Simulation summary

V2OSe2 (I4/mmm)
functional: DFT-r2SCAN
largest site-resolved magnetic moment: 1.27 μ_B
μ_0M: 0.00 T
magnitude of the spin polarization at the Fermi level: 0.00 %
energy of the lowest non-ferromagnetic order relative to the ferromagnetic state: -36 meV per magnetic atom

Mg3Rh2H12 (P-3)
functional: DFT-r2SCAN
first-step weight loss due to H2 release: 1.73 %

BaLaMnF7 (P-1)
functional: r2SCAN+U
enthalpy of formation: -3.91 eV atom⁻¹

Re3Be4B4 (I4/mmm)
functional: DFT-r2SCAN
bulk elastic modulus: 264 GPa

Hf2Ti5 (R-3m)
functional: DFT-r2SCAN
average volume per atom: 19.0 Å3/atom

MoOBr2 (Immm)
functional: r2SCAN+rVV10
enthalpy of formation: -1.20 eV atom⁻¹

Ba2Ni17 (R-3m)
functional: DFT-r2SCAN
enthalpy of formation: 0.11 eV atom⁻¹

SrIrO4 (Pbcm)
functional: DFT-r2SCAN
net spin moment: 0.00 Bohr magnetons per atom

MgInN (P2221)
functional: DFT-r2SCAN
enthalpy of formation: -0.23 eV atom⁻¹

Nb4VTe4 (P2/m)
functional: DFT-r2SCAN
bulk elastic modulus: 56 GPa

AcCoNi2 (R-3m), double counting: fixed, bands: r2scan, kelvin: 600
functional: r2SCAN+DMFT at 600 K with a fixed double counting, paramagnetic
band gap of the paramagnetic state from DMFT: 0.0 eV
maximum persistent local magnetic moment along one axis in the paramagnetic state (DMFT): 0.46 μ_B
maximum DMFT instantaneous local moment √⟨m_z²⟩: 1.47 μ_B

Ga2SbP (I-42d)
functional: DFT-r2SCAN
average volume per atom: 24.1 Å3/atom

Cu2RuO3 (R-3m)
functional: DFT-r2SCAN
average volume per atom: 10.8 Å3/atom

InGa3S6 (Pnma)
functional: r2SCAN+rVV10
mass per unit volume: 3.91 g/cm^3
decomposition energy ΔE_d (compound minus competing phases): 1 meV/atom
cohesion energy: 3.83 eV atom⁻¹

CaPt3P2F2 (C2/m)
functional: DFT-r2SCAN
enthalpy of formation: -1.72 eV atom⁻¹

α-Mg2C3
functional: diffusion Monte Carlo on cohesion (with LDA's fixed nodes, against r2SCAN)
ΔE_coh (DMC − DFT): -0.14 eV atom⁻¹

Al4Ge3 (P-4m2)
functional: DFT-r2SCAN
mass per unit volume: 4.04 g/cm^3
decomposition energy ΔE_d (compound minus competing phases): 14 meV/atom
cohesion energy: 3.70 eV atom⁻¹
electronic DOS g(E_F): 0.21 per eV per atom

CeCoB4 (Pbam)
functional: DFT-r2SCAN
largest site-resolved magnetic moment: 1.22 μ_B
μ_0M: 0.00 T
magnitude of the spin polarization at the Fermi level: 0.00 %
energy of the lowest non-ferromagnetic order relative to the ferromagnetic state: -63 meV per magnetic atom

BaGeBi2 (I-42d), start: HSE06
functional: G0W0@HSE06 with spin-orbit coupling
energy margin of the topological classification (G0W0): 0.52 eV

Ruddlesden-Popper Sr2HfO4
functional: PBE0
average volume per atom: 15.2 Å3/atom

CuBi3 (Pmna)
functional: r2SCAN+rVV10
mass per unit volume: 9.63 g/cm^3
decomposition energy ΔE_d (compound minus competing phases): 64 meV/atom
cohesion energy: 2.88 eV atom⁻¹
electronic DOS g(E_F): 0.27 per eV per atom

TbTiVN4 (Cmc21)
functional: DFT-r2SCAN
enthalpy of formation: -1.44 eV atom⁻¹

Ba2PtSiO6 (P-3m1)
functional: DFT-r2SCAN
net spin moment: 0.00 Bohr magnetons per atom

KSrTiOsO6 (F-43m)
functional: r2SCAN+U
largest site-resolved magnetic moment: 1.11 μ_B
μ_0M: 0.00 T
magnitude of the spin polarization at the Fermi level: 0.00 %
energy of the lowest non-ferromagnetic order relative to the ferromagnetic state: -184 meV per magnetic atom

Li3NbO3 (C2/m)
functional: DFT-r2SCAN
theoretical VBM–CBM gap: 0.83 eV

ZnNiRhO4 (Imma), double counting: following, bands: pbesol, kelvin: 600
functional: PBEsol+DMFT at 600 K
magnetic-ion share of the DOS at whichever edge of that gap has the smaller share: 66 %

Fe3Ni (P6_3/mmc)
functional: DFT-PBEsol
net spin moment: 0.00 Bohr magnetons per atom

V2(CN2)N2 (Cmc2_1), double counting: fixed, bands: r2scan, kelvin: 600
functional: r2SCAN+DMFT at 600 K with a fixed double counting
smaller of the magnetic-ion shares of the valence and conduction band edge states in DMFT, taken as 0 when no gap exists or a wide band sets it: 0.00 %

(001)-oriented Li14MgF16 surface (I4/mmm)
functional: DFT-r2SCAN
surface formation energy: 0.46 J m⁻²

Mg3TiO5 (Cmcm)
functional: DFT-r2SCAN
average volume per atom: 10.3 Å3/atom

NbMn4P5 (P-6m2), (10-10) surface
functional: DFT-r2SCAN
remark: perhaps lowered by a distortion
surface formation energy: 1.41 J m⁻²

CrGeO3(OH) (Cc)
functional: DFT-r2SCAN
enthalpy of formation: -1.85 eV atom⁻¹